Fe8SbAs3 (I4mm) by r²SCAN+rVV10 (remark: doubtful: it includes the strain energy of another functional's geometry) → ΔE_mix vs. P4/nmm Fe2As and P4/nmm Fe2Sb 24.77 meV atom⁻¹